{"compound": "a-InGaZnO4 (low density, 4.75 g/cc)", "system": "In atom (bonded to 5 O at 2.05 to 2.21 Å), melt-quench model no. 1, without defects", "method": "LAK on r2SCAN geometries", "remark": "such values missed their lab check, which had only other elements; a learned potential made the glass", "QCC C_Q for In-115 [MHz]": 302}